When the (100) surface plane of Ta5Mo4 (I4/mmm) (19.3 Å thick film) is calculated with HSE, the calculated energy gap is 0.00 eV.